crystal, symmetry, method, result
RaMn(CO3)F2, "P6_3/m, #176", DFT-HSE06, theoretical energy gap 5.49 eV
Mg3ReH7, "P6_3/mmc, #194", DFT-HSE06, theoretical energy gap 3.66 eV
KHSe3, P-1, r²SCAN+rVV10, hole density-of-states effective mass 3.9 m0; valence-band effective DOS at room temperature 2e+20 cm⁻³; energy separation ΔE to the next valence band 0.40 eV
Sr2Rh4IrSn3, "P-4m2, #115", DFT-r2SCAN, resistivity–mean free path product along the worst axis 27.3 ×10⁻¹⁶ Ω m²
ZrReSi, P-62m, DFT-r2SCAN, mean atomic volume 16.0 Å^3/atom
MgCu4ZnAl2, P4/mmm, DFT-r2SCAN, Vzz at the Mg nucleus -0.27 ×10²¹ V/m²; asymmetry parameter η of the Mg EFG tensor 0.00; abs(CQ) for Mg 1.31 MHz; highest Mg NQR frequency 0.392 MHz; Vzz at the Cu nucleus 0.31 ×10²¹ V/m²; asymmetry parameter η of the Cu EFG tensor 0.72
Mn2FeAl, "P4mm, #99", DFT-r2SCAN, volume magnetization μ0M 0.68 T; P(EF) 35 %
Cr2Rh6Ir, "C2/m, #12", DFT-r2SCAN, magnitude of the Cr spin magnetic moment with spin-orbit coupling 2.65 μB; magnitude of the Rh spin magnetic moment with spin-orbit coupling 0.40 μB; magnitude of the Ir spin magnetic moment with spin-orbit coupling 0.38 μB; total ms (with SOC) 2.93 μB per formula unit
TbS2, "P4/nmm, #129", DFT-r2SCAN, modulus of rigidity 48.4 GPa; Young's modulus (Y) 125 GPa; Poisson's ratio 0.29; mass per unit volume 6.21 g/cm³; bulk modulus −V(∂P/∂V) 98.7 GPa; AU 0.32
Ba3EuPa2O9, "C2, #5", DFT-r2SCAN, site-projected magnetic moment of Eu 6.55 μB; site-projected magnetic moment of Pa 0.07 μB
Y4Au3Al, "Pmm2, #25", DFT-r2SCAN, mean atomic volume 24.1 Å^3/atom
Hf3ZrCN3, "Pm-3m, #221", DFT-r2SCAN, minimum hafnium–carbon bond distance d_min 2.28 Å; minimum hafnium–nitrogen bond distance d_min 2.28 Å; minimum zirconium–nitrogen bond distance d_min 2.28 Å
FeTiV4O12, "C2, #5", r²SCAN+U, largest spin magnetic moment in an atom-centered sphere 3.46 μB
Y2Ni3ZnGa4, "P-4m2, #115", DFT-r2SCAN, minimum nickel–gallium bond distance d_min 2.33 Å; minimum zinc–gallium bond distance d_min 2.47 Å; minimum yttrium–nickel bond distance d_min 3.08 Å
C11H14N2O2, "C2/c, #15", r²SCAN+rVV10, number of electrons in occupied 2p states per N atom 3.5; occupied N 2p band centre relative to the VBM -2.77 eV
BaSrAl2Ge2, "P-3m1, #164", DFT-r2SCAN, R(450 nm) 39 %; R(550 nm) 42 %; R(633 nm) 37 %; R(650 nm) 35 %